Crystal, Space group, System, Functional, Remark, Result, measured
CoTe2, P-3m1, -, r2SCAN meta-GGA, doubtful: it includes the strain energy of another functional's geometry, formation energy -0.16 eV/atom, "CoTe2 (Pnnm): formation enthalpy -19.5 kcal/mol (measured at 603-723 K, corrected to 298 K with estimated heat capacity change, emf cell)"
TaCo3, I4/mmm, -, PW91, -, magnetic moment 0.49 μB/atom, -
wurtzite aluminum arsenide, P6₃mc, -, GGA-PBEsol, -, electron effective mass 0.30 m_e, "AlAs (zinc blende, F-43m): electron mass 0.71 m_e (density-of-states)"
SnSeTe, -, "sheet, two layers, parallel, Te over Se", revPBE+D3(BJ), doubtful, work function 5.15 eV, -
Mo₂SSe₃, P3m1, -, CHGNet 0.3.0+D3(BJ) (machine-learned potential), -, volume 19.1 Å³/atom, -
Co2NiIrAl4, P4/mmm, 1 + 1 superlattice, PET-OMat-S (machine-learned potential), -, elastic constant C44 125.8 GPa; Poisson's ratio (Hill average) 0.320; longitudinal speed of sound in a polycrystal 5.893 km/s; transverse speed of sound in a polycrystal 3.029 km/s; elastic Debye temperature 437.0 K, -
CdAg, P-6m2, superlattice with a 3 + 3 repeat, DFT-LDA, -, theoretical band gap 0.00 eV, "CdAg (Pm-3m): band gap 0 eV (metallic, no gap)"
RbCaYTe₃, Cmcm, -, GGA-PBE, -, electron effective mass 0.86 m_e, -